Computed values

Task: estimate the r²SCAN result for HfZrV₂Si₄ [Pmm2].
Answer: formation energy -0.45 eV per atom

Q: What does PBEsol give for AgNaO [P4/mmm] (remark: without LO-TO splitting)?
A: The highest zone-center phonon frequency is 592 cm⁻¹.

Q: What does LDA give for ordered AlP₀.₅Sb₀.₅ [P3m1] (uniaxially strained by -3% along [112̄0]) (remark: doubtful: the gap is so narrow that the bands may be crossed or inverted)?
A: The calculated band gap is 0.04 eV.

Q: What does PBE+U give for RbVF₆ [P4₂/mcm]?
A: The formation energy is -3.02 eV per atom.